Formula & Space group & System & Method & Remark & Result \\
\hline
MgCaSbI & R-3m, no. 166 & - & r2SCAN+D3(BJ)-ATM+SOC & - & hole mass (harmonic mean over directions) 0.399 m_e \\
Cs2PoCl2Br4 & I4/mmm & - & SCAN+rVV10 & - & hole mass (harmonic mean over directions) 1.787 m_e \\
AgSc$_{5}$Se$_{4}$S$_{4}$ & Imm2, no. 44 & - & GGA-PBEsol & doubtful: two programs disagree under PBEsol & hole mass (harmonic mean over directions) 1.212 m_e \\
Pt4SeS7 & Pm & - & r2SCAN+D3(BJ) & doubtful & hole mass (harmonic mean over directions) 1.348 m_e \\
Cd4ZnSTe4 & Imm2 & - & GGA-PBEsol & - & hole mass (harmonic mean over directions) 0.153 m_e; shear modulus (Hill average) 16.05 GPa; Young's modulus (Hill average) 43.18 GPa; Poisson's ratio (Hill average) 0.345; longitudinal speed of sound in a polycrystal 3.456 km/s \\
Sb6Se4S2Te3 & P-1 & - & r2SCAN+D3(BJ) & doubtful & hole mass (harmonic mean over directions) 0.321 m_e \\
Bi$_{2}$MgTe$_{4}$ & R-3m, no. 166 & sheet, 2 ML & rVV10 & - & hole mass (harmonic mean over directions) 0.771 m_e \\
SrPb2TeSe2 & Imm2 & - & mTASK & doubtful & hole mass (harmonic mean over directions) 0.186 m_e \\
MgCaF$_{4}$ & P4/mmm, no. 123 & - & HSE & - & hole mass (harmonic mean over directions) 1.931 m_e; energy of mixing from CaF2 and MgF2 in the Fm-3m structure 52.26 meV/atom \\
Mg$_{2}$SeI$_{2}$ & R-3m, no. 166 & sheet, 1 ML & r2SCAN+rVV10 & - & hole mass (harmonic mean over directions) 0.470 m_e \\
ZnGeSbP & I2$_{1}$2$_{1}$2$_{1}$, no. 24 & - & mBEEF & - & hole mass (harmonic mean over directions) 0.113 m_e; energy of mixing from ZnGeP2 and ZnGeSb2 in the I-42d structure 71.53 meV/atom \\
strontium monouranate & R-3m, no. 166 & - & r²SCAN & doubtful & hole mass (harmonic mean over directions) 1.494 m_e \\
Be$_{3}$Li$_{6}$Si$_{2}$Ge & Imm2, no. 44 & - & GGA-PBEsol & doubtful: the gap is so narrow that the bands may be inverted & hole mass (harmonic mean over directions) 0.112 m_e \\
WLiRbO$_{4}$ & I-4, no. 82 & - & r2SCAN+D3(BJ) & doubtful & hole mass (harmonic mean over directions) 4.571 m_e \\
Al$_{2}$Ga$_{2}$BAs$_{5}$ & R3m, no. 160 & - & r²SCAN & - & hole mass (harmonic mean over directions) 0.150 m_e \\
IrTaGe & F-43m, no. 216 & - & r2SCAN+D3(BJ) & - & hole mass (harmonic mean over directions) 0.637 m_e \\
As$_{2}$Te$_{2}$S & C2/m, no. 12 & - & r2SCAN+D3(BJ) & doubtful: the gap is so narrow that the bands may be inverted & hole mass (harmonic mean over directions) 0.120 m_e \\
AlInCu$_{2}$Te$_{4}$ & I-4, no. 82 & - & r2SCAN+D4 & - & hole mass (harmonic mean over directions) 0.230 m_e \\
Ba$_{4}$Si$_{2}$Te$_{5}$S$_{3}$ & P1, no. 1 & - & DFT-LDA & - & hole mass (harmonic mean over directions) 1.097 m_e \\
Pb3Cd2S5 & C2/m & - & r²SCAN & - & hole mass (harmonic mean over directions) 0.289 m_e \\
RhNaSe$_{2}$ & R-3m, no. 166 & - & GGA-PBEsol & - & hole mass (harmonic mean over directions) 1.504 m_e \\
SnGeBi$_{4}$Te$_{8}$ & P2/m, no. 10 & sheet, 1 ML & r²SCAN & - & hole mass (harmonic mean over directions) 0.433 m_e \\
Al$_{8}$In$_{2}$N$_{8}$SbAs & P-4, no. 81 & - & r²SCAN & doubtful & hole mass (harmonic mean over directions) 2.179 m_e \\
Ca2GeS4 & Fddd & - & DFT-LDA & - & hole mass (harmonic mean over directions) 0.841 m_e \\